compound  space group  case  theory  remark  result
breaking of the Si-N bond by H2PO4⁻(aq) in SiN_x modeled as the cluster Si(NH2)2(OH)-N(SiH3)2  -  3 additional explicit water molecules, 1 M etchant, associative mechanism  ωB97M-V/C-PCM//B3LYP-D4  this method missed its lab check  G(reactant complex) − G(separated reactants) at 25 °C 4.0 kJ/mol; activation free energy from the separated reactants to the first transition state (Si–O bond formation) at 25 °C 51.4 kJ/mol; free energy of intermediate 1 (adduct) at 25 °C with respect to the separated reactants 43.9 kJ/mol; free energy of the hydrogen-transfer transition state TS2 with respect to the isolated reactants at 25 °C 50.4 kJ/mol; ΔG(IM2) relative to isolated reactants (adduct, T = 25 °C) -8.8 kJ/mol; Gibbs free energy of TS3 (H transfer) relative to the separated reactants at 25 °C 20.4 kJ/mol
tetragonal SrTiO3  No. 140  Nb-on-Ti substitution, charge state +1  DFT-r2SCAN  such values missed their lab check, which had only other elements  initial-state chemical shift of the Sr 3d binding energy with respect to the defect-free host, averaged over 8 atoms located 3.4 Å from the center of the defect 0.03 eV; initial-state chemical shift of the titanium 2p binding energy for one atom 3.9 Å from the centre of the defect, referenced to the perfect lattice 0.02 eV
reaction RhF6* → RhF5* + F* on Si-terminated MnP-type RhSi(011) (axes b < a < c) precovered with 3.8 N(CH3)2 per nm²  -  surface cell area 1.58 nm²  RPBE//rev-vdW-DF2  the layer rearranges into a higher form than its reference, and a lower one may exist; the clean surface's value is doubtful  coverage-induced shift of the transition-state energy from its clean-surface value, both relative to the gas phase 0.02 eV
reaction SiHCl3* → SiHCl2* + Cl* on Ni-terminated δ-Ni2Si(100) (axes b < a < c) precovered with 5.7 Cl per nm²  -  surface cell area 1.05 nm²  RPBE//rev-vdW-DF2  not checked against measurements; the layer rearranges into a higher form than its reference, and a lower one may exist  surface reaction energy ΔE, each adsorbate in its own cell -0.19 eV
formation of GeH4 and GeF2(OH)2 from HF and GeF(OH)2(GeH3) in aqueous solution  -  undissociated species, c = 1 mol/L, pure H2O as implicit solvent only  LC-ωPBE-D3(BJ)/SMD//B3LYP-D4  checked against only a few measurements; the continuum hydrates HF too weakly  ΔG of reaction (25 °C) -13.7 kJ/mol
alpha-quartz SiO2  -  Mg-on-Si substitution neighboring a Mg-on-Si substitution, charge -1, spin 1/2, about C1 symmetry, nucleus: Mg with 4 O at 1.84 to 2.20 Å, part of the defect, 4.64 Å from the atom with the most spin  r²SCAN on HSE06 geometries  the isotropic part lacks core polarization  A_iso(²⁵Mg) 0.00 MHz; ²⁵Mg axial hyperfine parameter b (A∥ = a + 2b) -0.04 MHz
interstitial C near the interface of SiO2 on the polar faces of 4H-SiC (model 3)  -  1.9 Å into the 4H-SiC from interface 1, the Si face, (0001), of 4H-SiC against SiO2, bonded to 1 C + 2 Si at charge +2, bonded to 4 Si at charge -2, Fermi level at the VBM of 4H-SiC, against graphite  DFT-r2SCAN  one site in one model; the defect moves or rebonds away from this site; its depth differs with its charge; not checked against measurements  formation energy of the defect with charge q = -1 7.21 eV; formation energy of the defect with charge q = -2 9.80 eV
bare InAs(110)  -  band of the Hf-Cl stretch of Cl bonded to Hf (the lower in wavenumber of 2 such; one mode per cell) at the reacting site after the step HfCl4 → HfCl3* + Cl*, 1.6 nm² cell  DFT-PBEsol  the product may have lower forms  mean bond length ⟨r⟩ of the stretching bonds 2.325 angstrom